First-principles data

| compound | symmetry | case | functional | ionization energy [eV] |
|---|---|---|---|---|
| beta-arsenic telluride | R-3m | (0001) facet | r²SCAN+rVV10 | 4.98 |
| Mo3TaZnO8 | P21 | (10-1) facet | r²SCAN+U | 4.88 |
| half-Heusler BiNiSc | - | (110) facet, no spin | DFT-r2SCAN | 3.79 |
| YAlTeO6 | P312 | (2-1-12) surface | DFT-r2SCAN | 6.78 |
| CdAg2GeS4 | Pmn21 | (010) facet | DFT-r2SCAN | 5.70 |
| Ga3LiAs2Se2 | P-4m2 | (001) facet | r²SCAN+rVV10 | 4.00 |
| InHg2LiS4 | I-42m | (001) facet | DFT-r2SCAN | 6.17 |
| ullmannite-type IrSbS | - | (100) facet | r²SCAN+rVV10 | 5.15 |
| NiBe2O3 | P-4m2 | (116) facet, no spin | DFT-r2SCAN | 4.68 |
| MnGe3O8 | Immm | (010) facet | DFT-r2SCAN | 7.67 |
| AuAsTe | C2/c | (110) facet | r²SCAN+rVV10 | 5.05 |
| GaIn3N4 | Pmn21 | (210) facet | r²SCAN+rVV10 | 5.37 |
| AlGaAs2 | P3m1 | (11-20) facet | r²SCAN+rVV10 | 5.43 |
| Na3Au5S4 | R-3m | (10-11) surface | DFT-r2SCAN | 4.50 |
| zinc-blende manganese sulfide | - | (110) facet | r²SCAN+rVV10 | 5.82 |
| Zn4TeS3 | I-42m | (102) surface | r²SCAN+rVV10 | 6.01 |